DFT results

- bare (110)-oriented NiAl surface, ordered monolayer of the phosphonic acid C7H9O3P (R-PO(OH)2 → RPO3H* + ½ H2, R = benzyl), coverage 4.33 molecules nm⁻², 2 per surface cell: rev-vdW-DF2 mean number of adsorbate–substrate bonds 2 per molecule, average adsorbate–substrate bond length d(O–Al) 1.91 Å
- bare (101̄0)-oriented AlN surface, ordered monolayer of the phosphonic acid C7H9O3P (R-PO(OH)2 → RPO3H* + H*, R = benzyl, H* on a surface anion), coverage 3.24 molecules nm⁻², 1 per surface cell: rev-vdW-DF2 (remark: protons moved, so the layer isn't quite the equation's product) mean number of adsorbate–substrate bonds 2 per molecule, average adsorbate–substrate bond length d(O–Al) 1.76 Å